DFT results

## KBr2 (C2/m), +4.5% biaxial strain in the (100) plane, other dimensions held
DFT (r2SCAN) results
strain energy: 11.41 meV atom⁻¹
direction-averaged in-plane stress σip (positive for tension): 0.917 GPa

## MgP2 (I4_122, #98)
hybrid DFT (HSE06) results
theoretical lowest direct bandgap: 2.032 eV

## BaSbO3 (R-3, #148)
DFT (LDA) results
cell volume per atom: 14.7 A^3/atom

## V3PtGeSi3 (P4mm, #99)
PET-MAD-S 1.6 (machine-learned potential) results
ΔHf: -0.20 eV per atom

## indium phosphate (InPO4) (I4_1/amd, #141)
DFT (PBEsol) results
hole effective mass (harmonic mean over directions): 3.809 m_e
VRH shear modulus G: 62.06 GPa
Young's modulus E in the Hill approximation: 163.6 GPa
elastic stiffness constant C11: 237.6 GPa
elastic stiffness constant C12: 39.77 GPa
elastic stiffness constant C13: 126.5 GPa

## L12 niobium trialuminide
PET-OMAD-S (machine-learned potential) results
cell volume per atom: 15.5 A^3/atom

## InAl2P3 (P3m1, #156), (0001)-plane biaxial strain: +1%
SCAN results
theoretical lowest direct bandgap: 2.331 eV

## Mo3WSSe7 (Pm, #6)
DFT (LDA) results
remark: doubtful: it includes the strain energy of another functional's geometry
ΔHf: -0.73 eV per atom